optB88-vdW//r²SCAN+rVV10 predicts that the reaction O-H* + ZnEt2 → O-ZnEt* + C2H6 (ZnEt2 = diethylzinc) at a full inhibitor layer of (dimethylamino)trimethylsilane (bound by SiMe3(NMe2) + H* → SiC3H9* + C2H7N; 2.8 per nm²), less one molecule per cell, on non-crystalline SiO₂ with 4.1 surface OH groups per square nanometer (simulation cell cross-section 1.45 nm²) (remark: not checked against measurements; one patch of a glass that a learned potential made; the slab has a lower form) has a transition-state energy referenced to the reactants at infinite separation of 0.10 eV, an activation energy from the adsorbed state of 1.00 eV, a reaction energy before product desorption, relative to the separated reactants of -1.76 eV and a ΔE_r for non-interacting reactants going to non-interacting products of -1.37 eV.